In–As bond-breaking step in the wet etching of InAs (modeled by the In(OH)2(H2O)-AsH2 cluster) by CH3COOH(aq), 3 further explicit waters, etchant at 1 mol/L, a path on which the metal first binds the new group; LC-ωPBE-D3(BJ)/SMD//B3LYP-D4 (remark: this method missed its lab check; includes the metal's uptake of water; the metal may hold too few waters); ΔG of the reactant complex vs. separated reactants (25 °C) -22.3 kJ mol⁻¹; G_rel of the 1st TS (forming In–O bond, 25 °C, zero at separated reactants) -7.4 kJ mol⁻¹; ΔG‡ for In-As bond cleavage via TS3 measured from the separated reactants at 25 °C 10.6 kJ mol⁻¹
transition state for gas-phase ligand exchange between MoO2I2 and BCl3 to give MoO2ClI and BCl2I, singlet path, step 2 of 2; ωB97X-D3(BJ); abs(ν_imag) 161 cm^-1; sum of Hirshfeld atomic charges Σq over the fragment from reactant 1 0.13 e
F-covered α-cristobalite SiO2(101) (F coverage = 4.9 nm⁻²), C atom (bonded to 3 H and N; C-N 1.48 Å) of intact adsorbed Hf(NEtMe)4, coverage 0.61 per nm²; r²SCAN on r²SCAN+rVV10 geometries; Q_Bader of C (ground state) 0.30 e; atoms-in-molecules (AIM) charge on C with the core vacancy present and its charge counted -0.81 e; Bader electron gain ΔN of the adsorbate in response to core ionization (overestimates the transferred charge) 0.10
hydroxylated monoclinic HfO2(-111), with 2.3 terminal OH, 2.3 bridging OH and 2.3 H2O per nm², surface Hf atom (bonded to 6 O, and to O of the adsorbate; 2.0 Å below the adsorbate-free surface's top heavy atom) beside intact adsorbed MeOH, coverage 0.76 per nm²; r²SCAN ΔSCF on r²SCAN+rVV10 geometries (remark: its lab check passed, but had no case like this; its calibration, in a metal, may not carry over; less sure for a transition metal in a compound); Hf 4f7/2 core-level binding energy (CLBE, from the surface's pre-adsorption vacuum level, aligned to one measured peak) 21.13 eV
Hf0.5Zr0.5O2:Al,Ti (antipolar Pbca, Al = 6.25% of cations, Ti = 3.12% of cations, compensating V_O = 1.56% of O sites), stress-free, one quasi-random Zr15Hf14Al2TiO63 cell; r²SCAN+rVV10 (remark: not checked against measurements); relative energy with respect to the ferroelectric Pca2_1 phase -3.2 meV per formula unit
2H-AlN, interstitial hydrogen atom next to magnesium replacing aluminum, net spin 0 μB at charge 0 and 1 μB at charge -1, in a metastable form at charge -1; HISS + one-dimensional multiphonon theory with HSE06 coupling (remark: one charge is never the lowest (negative U); one vibration describes it poorly; such values missed their lab check badly, and real capture can be far faster); σn(T = 300 K) for direct multiphonon capture of an electron at a defect of charge 0 3.4e-18 cm²
calcium and tantalum co-doped HfO2, monoclinic P21/c polymorph, 6.25% and 12.5% of cation sites respectively, stress-free, one quasi-random Hf26Ta4Ca2O64 cell; r²SCAN+rVV10 (remark: not checked against measurements); K_VRH 184 GPa; arithmetic mean of the Voigt and Reuss shear moduli 101 GPa
amorphous In-Ga oxide (In:Ga = 1:1), O atom (bonded to 1 In and 2 Ga; 3.69 Å from the defect) at interstitial H (charge -1; as a hydroxyl; nearest metals Ga at 2.6 Å, In at 2.7 Å, In at 2.9 Å, In at 2.9 Å and Ga at 2.9 Å); LAK on r²SCAN geometries (remark: such values missed their lab check; a learned potential made the glass; metals trap two of the electrons, and in HSE06 such forms are almost never as stable as charge +1); oxygen-17 quadrupolar coupling C_Q 6.09 MHz